Crystal, Method, Remark, Result
hexagonal TaSi2(10-10) on an orthorhombic BaMgF4(010) substrate, r2SCAN+rVV10, this method failed a lab check: work of separation, interfacial work of separation 0.815 J/m^2
δ-NbN(100) on a cubic TiN(100) substrate, r2SCAN+rVV10, -, interfacial work of separation 3.04 J/m^2; shortest film–substrate distance 2.13 angstrom; ΔΦ (NbN relative to TiN) 0.438 eV
"cubic SrF2(111) on a monoclinic SrAl4O7(110) substrate, lattice match 2", r2SCAN+rVV10, -, interfacial work of separation 1.12 J/m^2; shortest film–substrate distance 1.75 angstrom; interface dipole barrier -0.212 eV
Au(111)/SrO-terminated SrTiO3(001) (cubic perovskite type), r2SCAN+rVV10, this method failed a lab check: a work of adhesion's change between two substrates, interfacial work of separation 0.770 J/m^2; adhesion energy Wad (capped at twice the metal's surface energy) 0.772 J/m^2; angle of contact 112 deg
Fm-3m LaS(100) on Pnnm PtGe2(010), r2SCAN+rVV10, -, interfacial work of separation 1.82 J/m^2; shortest film–substrate distance 3.09 angstrom; ΔΦ (LaS relative to PtGe2) -2.77 eV
orthorhombic AgCuS(010) on a tetragonal BaTiO3(100) substrate, r2SCAN+rVV10, -, interfacial work of separation 0.501 J/m^2; shortest film–substrate distance 2.57 angstrom; interface dipole barrier -0.722 eV
tetragonal Y2BiO2(103) on a rhombohedral BaTiO3(11-20) substrate, r2SCAN+rVV10, this method failed a lab check: work of separation, interfacial work of separation 1.34 J/m^2
monoclinic La2Si2O7(001) on a tetragonal MgF2(101) substrate, r2SCAN+rVV10, -, interfacial work of separation 1.20 J/m^2; shortest film–substrate distance 1.96 angstrom; interface dipole barrier -0.288 eV
orthorhombic Bi2GeO5(110) on an orthorhombic InI(111) substrate, r2SCAN+rVV10, -, interfacial work of separation 0.588 J/m^2; shortest film–substrate distance 2.26 angstrom; interface dipole barrier -1.24 eV
ZrSi2-type HfGe2(010) on a rhombohedral MoS2(0001) substrate, r2SCAN+rVV10, this method failed a lab check: work of separation, interfacial work of separation 1.16 J/m^2
tetragonal GeO2(110) on a cubic AlAs(110) substrate, r2SCAN+rVV10, -, interfacial work of separation 0.875 J/m^2; shortest film–substrate distance 1.81 angstrom; interface dipole barrier 1.74 eV
"I41/amd Sn(110) on Pm-3m NdHg(110), fit 2", r2SCAN+rVV10, -, interfacial work of separation 1.75 J/m^2; shortest film–substrate distance 2.79 angstrom; ΔΦ (Sn relative to NdHg) 1.12 eV
cubic Cu3Au(111) on a grossite CaAl4O7(100) substrate, r2SCAN+rVV10, this method failed a lab check: work of separation, interfacial work of separation 0.828 J/m^2
tetragonal CdZnTe2(100) [zincblende (110)] on a hexagonal CdS(10-10) substrate, r2SCAN+rVV10, -, interfacial work of separation 0.319 J/m^2; shortest film–substrate distance 2.58 angstrom; interface dipole barrier -0.489 eV
P-3m1 HfTe2(0001) on P63/mcm Hf5Ge3(0001), r2SCAN+rVV10, -, interfacial work of separation 1.50 J/m^2; shortest film–substrate distance 2.90 angstrom; ΔΦ (HfTe2 relative to Hf5Ge3) 1.62 eV
cubic LaSe(100) on an orthorhombic GeS(100) substrate, r2SCAN+rVV10, this method failed a lab check: work of separation, interfacial work of separation 0.883 J/m^2